Formula & Symmetry & Case & Method & net magnetization [Bohr magnetons per atom] \\
\hline
PdNi$_6$ & R-3m & on the lattice of FeNi6 & r²SCAN & 0.66 \\